Computed values

With DFT (r2SCAN), we obtain for yttrium on the calcium site in hexagonal CaCu$_2$Zn$_3$ (P6/mmm, #191) (1 out of 6) a unit cell dimension a of 5.178 Å, a unit-cell parameter c of 4.129 Å, an average bond length at the dopant site (18 nearest neighbors) of 3.189 Å and a relative change in volume per atom of -0.417 %.
Calculations on indium on the gallium site in cubic MgHfRhGa (F-43m, #216) (1 out of 8) with r2SCAN+SOC yield an average DOS within approximately ±0.4 eV of the Fermi level of 0.427 states/eV per atom.
With DFT (LDA), we obtain for bismuth on the selenium site (3-fold site) in a sheet of SbSe$_2$ (1 out of 48) a calculated maximum gap around the Fermi energy of 0.739 eV and a calculated ε(lowest unoccupied) − ε(highest occupied) of 0.000 eV.
Calculations on a tetragonal Hg$_2$Zn$_3$Te$_5$(100) slab (I-4m2, #119) (d$_{slab}$ = 4.4 Å) with DFT-PBEsol yield a specific surface energy of 0.22 J/m².
With DFT-PBEsol, we obtain for La substituting for Th in K2BaThS4 (P2/m) (1 in 4) an energy of substitution of 1.64 eV.
With BLYP, we obtain for LaFeCN (P4/nmm) (remark: doubtful: it includes the strain energy of another functional's geometry) a ΔH$_f$ of -0.59 eV/atom.
Calculations on a neutral niobium-site vacancy (site 2 of 5) in orthorhombic TiNb$_{12}$Al$_3$ (Pmmm, #47) (relative to the pure elements, supercell of 32 atoms) with PET-OMat-S (machine-learned potential) yield a formation energy E$_f$ of 2.36 eV.
Calculations on the (11-20) surface of GaB2P2Sb (P3m1) (5.4 Å film) with hybrid DFT (HSE06) (remark: doubtful) yield a work function Φ of 5.19 eV.
Calculations on a rhombohedral Pb$_2$TaRuO$_6$(11-20) slab (R-3, #148) (d$_{slab}$ = 11.3 Å) with DFT (r2SCAN) yield a mean nearest-neighbour (NN) spacing of 2.050 Å, a z$_{max}$ − z$_{min}$ of the slab's atomic positions of 10.76 Å and a minimum interatomic distance of 1.835 Å.
Calculations on zinc on the gold site (site 2 of 3) in orthorhombic La$_2$Au$_4$Ga$_3$Al (C222, #21) (1 out of 12) with r2SCAN+SOC (remark: doubtful: it includes the strain energy of another functional's geometry) yield an energy of substitution of 0.37 eV.
Calculations on a neutral niobium-site vacancy (next to 14 Nb) in tetragonal Nb$_5$Au$_2$ (I4/mmm, #139) (35 atoms per supercell) with DFT (r2SCAN) yield an avg. 1NN radial relaxation around the defect (+ outward, − inward) of -0.004 Å and a largest displacement of a host atom of 0.079 Å.
With DFT-PBEsol, we obtain for La2Co2GeSi (P4mm) a calculated band gap of 0.00 eV.
Calculations on a neutral B vacancy in Fe2CoPtB2 (Fmm2) (36-atom cell) with DFT-PBEsol yield an avg. 1NN radial relaxation around the defect (+ outward, − inward) of -0.009 Å and a largest displacement of a host atom of 0.077 Å.
With DFT (r2SCAN), we obtain for the (111) surface of Ti2Co6B (Fm-3m) (8.4 Å film) (remark: doubtful) a work function Φ of 5.18 eV.
With r2SCAN+rVV10, we obtain for a neutral Mg vacancy in Mg4AlNbO8 (F-43m) (56-atom cell) a calculated maximum gap around the Fermi energy of 3.816 eV and a calculated ε(lowest unoccupied) − ε(highest occupied) of 0.163 eV.
Calculations on AlGa4P2As3 (Cm) with DFT (r2SCAN) (remark: doubtful) yield a m$_e$* of 0.12 m₀.
Calculations on monoclinic Hf$_2$Ti$_2$SnS$_{10}$ (C2/m, #12) with r2SCAN+D3(BJ) yield a calculated direct band gap of 0.901 eV.
Calculations on a tetragonal CaPt$_3$P(100) slab (I4mm, #107) (d$_{slab}$ = 6.0 Å) with DFT (r2SCAN) (remark: doubtful) yield an average DOS within approximately ±0.2 eV of the Fermi level of 0.399 states/eV per atom.
Calculations on a (110)-oriented film of IrRh$_4$ (around 8 Å thick, {210} surface in the parent cubic setting, substitutional Pt on the outermost Rh sites) with hybrid DFT (HSE06) yield a work function Φ of 5.17 eV.
Calculations on the (100) surface of TiNb4 (C2/m) (13.4 Å film) with hybrid DFT (HSE06) yield an average DOS within approximately ±0.2 eV of the Fermi level of 0.944 states/eV per atom.
With DFT (r2SCAN), we obtain for a tetragonal ScZr$_4$In$_5$(110) slab (P4/mmm, #123) (d$_{slab}$ = 8.8 Å) an average DOS within approximately ±0.2 eV of the Fermi level of 0.956 states/eV per atom.
With DFT-PBEsol, we obtain for tetragonal ZrNiCuSi$_2$ (I-4m2, #119) an average DOS within approximately ±0.2 eV of the Fermi level of 0.276 states/eV per atom, a VRH shear modulus G of 92.03 GPa, a VRH Young's modulus of 234.8 GPa, an elastic stiffness constant C$_{11}$ of 267.0 GPa, an elastic stiffness constant C$_{12}$ of 112.0 GPa and an elastic stiffness constant C$_{13}$ of 131.1 GPa.
With BEEF-vdW, we obtain for antimony on the selenium site (site 2 of 2) in 4Hb-tantalum(IV) selenide (1 out of 32) (remark: doubtful: the cells may differ in a second way, such as a distortion that only some of them made, so their differences needn't come from the stated change) an average DOS within approximately ±0.4 eV of the Fermi level of 0.566 states/eV per atom.
Calculations on a neutral tin-site vacancy (5-fold site) in tetragonal Sr$_2$Rh$_4$Sn$_3$Bi (P-4m2, #115) (relative to the pure elements, supercell of 30 atoms) with DFT-PBEsol yield a formation energy E$_f$ of 3.32 eV.